With r2SCAN+rVV10, we obtain for bare SrO-terminated tetragonal SrTiO3(001) after adsorption of 0.8 HCl per nm² (1.21 nm² supercell) (remark: from a provisional projection) a mean ICOHP of the intact back bonds to Sr, Ti before the modification (surface O bonded to 1 H of the added atoms) of -1.90 eV and a mean ICOHP of the intact back bonds to Sr, Ti after the modification (surface O bonded to 1 H of the added atoms) of -1.11 eV.